Simulation summary

Formula & Case & Functional & Remark & net areal density of Mo atoms added per cycle at 100 °C [atoms/nm²] & net areal density of Si atoms added per cycle at 100 °C [atoms/nm²] & net areal density of Mo atoms added per cycle at 200 °C [atoms/nm²] & net areal density of Si atoms added per cycle at 200 °C [atoms/nm²] & net areal density of Mo atoms added per cycle at 300 °C [atoms/nm²] & net areal density of Si atoms added per cycle at 300 °C [atoms/nm²] \\
\hline
thermal ALD of MoSi2 on Mo/Si-terminated tetragonal MoSi2(110) from MoF6, then SiH4 & doses: 10 Pa for 2 s then 100 Pa for 10 s, with 5 s purges & a mean-field microkinetic model on optB88-vdW//rev-vdW-DF2 (worse than guessing on published processes) & this model missed its lab check; some by-products' volatility is assumed; saturation is unsure, as dense layers rebuild the surface; self-limited growth; the amount may depend on the film's assumed reach & 2.7 & 5.4 & 1.9 & 3.8 & 3.1 & 6.1 \\